Calculated properties

B2GP-PLYP-D3(BJ)//ωB97X-D3(BJ) run on electron-impact cracking of InH2Br gas to InHBr⁺ + H + 2e⁻ (remark: not checked against measurements) finished: thermodynamic threshold energy at 0 K = 10.03 eV
B2GP-PLYP-D3(BJ)//ωB97X-D3(BJ) run on reaction GeH2Cl(g) + e⁻ → GeHCl⁻(g) + H(g) (remark: not checked against measurements) finished: thermodynamic threshold energy at 0 K = 0.61 eV